Simulation summary

compound & space group & case & method & remark & result & expt. \\
\hline
LaPt$_{4}$Zn & No. 216 & - & HISS & - & electronic DOS in a window of about ±0.4 eV centered on the Fermi energy 0.272 states/eV per atom & - \\
Cs2As3 & Fmmm & Si substituting for As (site 2 of 2), 1 in 18 & DFT-PBEsol & - & substitutional energy 0.87 eV & - \\
Mg2Cd2S3Se & P3m1 & In substituting for Cd (next to 1 S and 3 Se), 1 in 8 & DFT-HSE06 & doubtful & total spin magnetic moment of the cell 0.500 μ_B; largest local spin magnetic moment μ$_{spin}$ 0.162 μ_B & - \\
ordered Mg$_{0.5}$Zn$_{0.5}$S & No. 31 & - & DFT-HSE06 & - & atomic volume 21.3 Å3/atom & - \\
thorium monoantimonide & - & (110) film, about 11 Å thick, with gadolinium in place of the outermost thorium & HISS & - & magnetization M 2.01 μB per atom & - \\
Mg2Zn3S4Se & Imm2 & (100) surface, 7.8 Å film & DFT-PBEsol & - & VBM depth below vacuum 6.08 eV & - \\
ZrTiCSe & No. 186 & point defect Ti$_\text{i}^{0}$, 32-atom supercell, referenced to the pure elements & PET-MAD-S 1.6 (machine-learned potential) & - & formation energy 4.11 eV & - \\
ordered SrMg$_{0.5}$Zn$_{0.5}$Bi$_{2}$ & No. 119 & (100)-oriented surface, thickness t = 4.5 Å & HISS & - & electron affinity χ 3.45 eV & - \\
wurtzite-stannite CZSiS & - & - & evGW0@r2SCAN & - & computed largest gap near E$_{F}$ 2.339 eV; computed energy gap between occupied and unoccupied states 2.339 eV & band gap = 3.25 eV (orthorhombic, wurtzite-derived) \\
KNa$_{2}$P & No. 225 & (110)-oriented surface, thickness t = 7.6 Å & DFT-r2SCAN & - & VBM depth below vacuum 3.13 eV & - \\
Ti$_{4}$Nb$_{4}$Rh & No. 139 & - & DFT-r2SCAN & - & electronic DOS in a window of about ±0.4 eV centered on the Fermi energy 1.285 states/eV per atom & - \\
RbFeS2 & C2/m & Cl substituting for S (2-fold site), 1 in 20 & DFT-r2SCAN & doubtful: the cell isn't fully relaxed & total spin magnetic moment of the cell 1 μ_B; largest local spin magnetic moment μ$_{spin}$ 3.429 μ_B & - \\
Ni$_{2}$AgAl$_{3}$ & No. 123 & (110)-oriented surface, thickness t = 6.1 Å & DFT-HSE06 & - & electronic DOS in a window of about ±0.2 eV centered on the Fermi energy 0.245 states/eV per atom & - \\
Co$_{2}$PdNi & No. 187 & (11-20)-oriented surface, thickness t = 3.8 Å & vdW-DF2 & - & work function 4.62 eV & - \\
Ag6Au & Fmmm & - & EAM (force field) & - & atomic volume 17.0 Å3/atom & - \\
Mg$_{6}$Ir & No. 63 & point defect C$_\text{i}^{0}$, supercell of 42 atoms, under iridium-rich conditions & PET-OMAD-S (machine-learned potential) & - & formation energy 1.36 eV & - \\
B8 magnesium telluride & - & point defect Y$_\text{Mg}$, 1/18 substitution & revM11 & doubtful: the k-mesh, or the interpolation on it, may be too coarse & computed largest gap near E$_{F}$ 2.713 eV & undoped MgTe (phase not stated): band gap = 3.6 eV \\
Hf$_{2}$TaGe$_{6}$ & No. 21 & point defect Va$_\text{Hf}^{0}$, 36-atom supercell, referenced to the pure elements & DFT-PBEsol & - & formation energy 3.63 eV & - \\
ordered Sr$_{0.5}$Ca$_{0.5}$Ag$_{2}$Al$_{2}$ & No. 74 & - & HISS & - & atomic volume 21.7 Å3/atom & - \\
Sc$_{2}$FeIn & No. 123 & - & PET-OMat-S (machine-learned potential) & - & formation enthalpy -0.31 eV atom⁻¹ & - \\
CeCoSb$_{2}$ & No. 129 & - & v2-sregTM & doubtful & magnetization M 0.15 μB per atom & - \\
hP12-WB2 & P63/mmc & Cd substituting for W, 1 in 16 & DFT-PBEsol & - & electronic DOS in a window of about ±0.4 eV centered on the Fermi energy 0.265 states/eV per atom & - \\
V$_{4}$N$_{3}$ & No. 139 & point defect Fe$_\text{V}$ (5-fold site), 1/20 substitution & r2SCAN+rVV10 & doubtful & substitutional energy 2.01 eV & - \\
Y$_{6}$VO$_{12}$ & No. 148 & point defect Cu$_\text{i}^{0}$, simulation box of 38 atoms & DFT-r2SCAN & - & electronic DOS in a window of about ±0.4 eV centered on the Fermi energy 0.073 states/eV per atom; spin polarization around the Fermi energy -98.34 %; total spin magnetic moment of the cell 1 μ_B; largest local spin magnetic moment μ$_{spin}$ 0.604 μ_B & - \\
Y$_{5}$NiAu$_{4}$ & No. 123 & - & PET-OMat-S (machine-learned potential) & - & atomic volume 22.6 Å3/atom & - \\
Sr$_{2}$HFCl$_{2}$ & No. 115 & point defect S$_\text{Cl}$, 1/16 substitution & DFT-r2SCAN & - & total spin magnetic moment of the cell 1 μ_B & - \\
Sb$_{2}$AsS$_{2}$ & No. 12 & sheet, thickness of 2 layers & HSE06+D3 & - & average nearest-neighbor distance 2.439 Å; out-of-plane distance between the outermost atoms 8.233 Å; mean interlayer distance 5.408 Å & - \\
Hf$_{2}$AlN MAX phase & - & (11-20)-oriented surface, thickness t = 7.9 Å & DFT-HSE06 & - & electronic DOS in a window of about ±0.2 eV centered on the Fermi energy 0.396 states/eV per atom & - \\
ordered HfSTe$_{0.5}$Se$_{0.5}$ & No. 44 & - & DFT-HSE06 & doubtful: it includes the strain energy of another functional's geometry & formation enthalpy -1.47 eV atom⁻¹ & - \\
MgCdHgS$_{3}$ & No. 156 & point defect Al$_\text{Hg}$ (site 2 of 2), 1/6 substitution & DFT-r2SCAN & doubtful: the moment doesn't fit the electron count, so bands are partly filled on this k-mesh & total spin magnetic moment of the cell 0.556 μ_B; largest local spin magnetic moment μ$_{spin}$ 0.059 μ_B & - \\
RbTlI$_{2}$ & No. 166 & (10-10)-oriented surface, thickness t = 7.2 Å & SevenNet-l3i5 (machine-learned potential) & - & γ$_{surf}$ 0.12 J m⁻² & - \\
ordered Ga$_{0.75}$Al$_{0.125}$In$_{0.125}$As$_{0.75}$Sb$_{0.25}$ & No. 6 & - & GAM & - & computed VBM–CBM gap 0.00 eV & - \\